We ran r²SCAN on BaCa7Mn15BeP16 (space group Cm) and found that its formation energy is -1.0 eV/atom.
When GdSb8(BF4)7F36 (space group Pm) is calculated with r2SCAN+rVV10, the formation energy is -2.7 eV/atom.
We ran r²SCAN on CsAgUTeS2 (space group Cmcm) and found that its formation energy is -1.3 eV/atom.
We ran r²SCAN on Ni8Rh4GeSb8Te7 (space group P3m1) and found that its formation energy is -0.3 eV/atom.